Simulation summary

According to DFT-PBEsol, the (11-20) facet of BAlNP (R3m) (9.5 Å thick) has a γ_surf of 1.63 J/m2.
According to PBE+D3(BJ), Bi2Te2Se (P2/m) has a theoretical VBM–CBM gap of 0.29 eV. In experiments on Bi2Te2Se (R-3m), the band gap is 0.3 eV.